DFT results

When GdAs (Fm-3m) is calculated with r2SCAN, the energy of cohesion is 5.19 eV atom⁻¹. We ran r2SCAN on double perovskite La2MgTiO6 and found that its energy of cohesion is 6.69 eV atom⁻¹. We ran diffusion Monte Carlo on InBr (No. 63) (on the r2SCAN+rVV10 structure) and found that its energy of cohesion is 2.69 eV atom⁻¹. We ran r2SCAN+rVV10 on NaBH4 (P42/nmc) and found that its energy of cohesion is 3.19 eV atom⁻¹.